First-principles data

At the HSE06+D3(BJ) level, a near-interface hydrogen interstitial in a-SiO2/ML-MoS2 (0.4 Å into the monolayer MoS2 from interface 1, bonded to 1 O at charge +1, bonded to 1 S at charge -1) (remark: one site in one model; includes a wider rearrangement of the stack; its depth differs with its charge; this method missed its lab check) shows a spacing of the (q/q−1) and (q+1/q) charge transition levels, U_eff = ε(q/q−1) − ε(q+1/q), at q = 0 of 0.13 eV.
According to PBEsol ΔSCF on r2SCAN geometries, the oxygen-tin pair (O_C–Sn_C) in cubic diamond (C) (charge +2, atom: Sn with 6 C at 1.87 to 2.57 Å and 1 O at 1.93 Å, part of the defect) (remark: such values missed their lab check, which had only other elements; one k-point can split like atoms by about 0.3 eV) has a ΔE_B(Sn 3d) relative to Sn_C (q = 0) of 2.71 eV.